Calculated properties

compound  system  theory  remark  mean Born effective charge of O along a [e]  mean Born effective charge of O along b [e]  mean Born effective charge of O along c [e]
NaCl-type CaO with 4 Be substituted for Ca per 16 formula units  one quasi-random cell, stress-free, space group P1, pseudocubic axes a ≤ b ≤ c  PBEsol on r2SCAN+rVV10 geometries  not checked against measurements  -2.16  -2.18  -2.11
(Ba, Hf) co-substituted perovskite SrTiO3 (1 Ba on Sr sites and 1 Hf on Ti sites per 8 formula units)  one quasi-random cell, stress-free, space group R3, pseudocubic axes a ≤ b ≤ c  PBEsol on r2SCAN+rVV10 geometries  not checked against measurements  -3.06  -3.06  -3.06